First-principles data

compound; symmetry; functional; result
Cs2Li3GaSe4; Ibam, No. 72; r2SCAN+rVV10; "energy above the convex hull 0.0 meV atom⁻¹; crystal binding energy relative to isolated atoms 3.42 eV/atom; mass density 4.28 g/cm³"
caesium metagermanate; P2_1/c, No. 14; DFT (r2SCAN); "average Bader volume per Cs atom 35.9 Å^3; average Bader volume per Ge atom 8.5 Å^3; average Bader volume per O atom 18.4 Å^3"
LaZnInTe3; Cmcm, No. 63; r2SCAN+rVV10; "energy above the convex hull 107 meV atom⁻¹; crystal binding energy relative to isolated atoms 3.64 eV/atom; mass density 5.86 g/cm³; energy of formation including the spin-orbit interaction -0.949 eV/atom"
Ca4SnSb; P4/mmm, No. 123; DFT (r2SCAN); "partial DOS of Ca 3d states at EF per eV and Ca atom 0.61; partial DOS of Sn 5s states at EF per eV and Sn atom 0.009; partial DOS of Sn 5p states at EF per eV and Sn atom 0.051; partial DOS of Sb 5s states at EF per eV and Sb atom 0.006; partial DOS of Sb 5p states at EF per eV and Sb atom 0.023"
Ca2Pt2Ga3Ge; Cm, No. 8; DFT (r2SCAN); "reflectivity at 450 nm 49 %; reflectivity at 550 nm 49 %; reflectivity at 633 nm 52 %; reflectivity at 650 nm 54 %"
Na3USn2Se6; C2/m, No. 12; r2SCAN+rVV10; atomic volume 26.1 Å³/atom
BaCu(CO3)F2; Pbcm, No. 57; r2SCAN with spin–orbit coupling; spin contribution to the magnetization 0.12 T
MnSn5Cl12; C2/m; r2SCAN+U+rVV10; "nearest-neighbour Mn–Cl distance 2.57 Å; nearest-neighbour Sn–Cl distance 2.81 Å"
Na3Am2(BO3)3; Amm2, No. 38; r2SCAN shifted to the HSE06 gap; "photon energy at which the direct absorption coefficient reaches 1 μm⁻¹ 3.39 eV; calculated energy difference ΔE (absorption onset minus band gap) 0.26 eV; photon energy at which the direct absorption coefficient reaches 10 μm⁻¹ 5.69 eV; direct optical absorption coefficient α at λ = 589 nm 0.00 per μm; maximum theoretical PV efficiency for a 0.5-micrometer-thick absorber (direct absorption only) 1.7 %"
Y4NiGa; P2_1/m, No. 11; DFT (r2SCAN); "Y 4d orbital occupancy per atom 2.0; occupied Y 4d band center relative to the Fermi level -1.33 eV; Ni 3d orbital occupancy per atom 8.8; occupied Ni 3d band center relative to the Fermi level -1.96 eV; Ga 4s orbital occupancy per atom 1.2; occupied Ga 4s band center relative to the Fermi level -5.99 eV"
Tl3CeNp3S8; R-3m, No. 166; r2SCAN+rVV10; calculated VBM–CBM gap 0.00 eV
ScPd5Zn4; P4/mmm, No. 123; DFT (r2SCAN); B0 148 GPa